Simulation summary

Within r2SCAN + T-matrix and Boltzmann transport, a substitutional Hf impurity at the C site in 3C-carborundum (charge state +2, off-site Hf (interstitial–vacancy-like), free-carrier scattering neglected, defect concentration 1×10²⁰ cm⁻³) (remark: this method missed its lab check on dopants that give free carriers; may not be converged in the phonon mesh) is found to have a κ_L (300 K, defect mass perturbation only) of 170 W/(m K).